Calculated properties

CaNiF₆ (space group R3̄) by r2SCAN → high-frequency dielectric constant ε∞ (r2SCAN) 2.71
HfO2: polar orthorhombic HfO2 with 1 Al added, and 1 Hf and 2 O removed, in charge state +1, structure abaa55 by PBEsol → E − E_start -0.29 eV